## MnRe₃Al₂ [Amm2]
r²SCAN results
average distance from Re to its 8 nearest neighbors: 2.599 Å

## Ta₄Re₂MoIr [Pmmm]
r²SCAN results
average distance from Re to its 8 nearest neighbors: 2.766 Å

## Nb8MnReMo2 [C2/m]
r²SCAN results
average distance from Re to its 8 nearest neighbors: 2.760 Å
average distance from Mn to its 8 nearest neighbors: 2.731 Å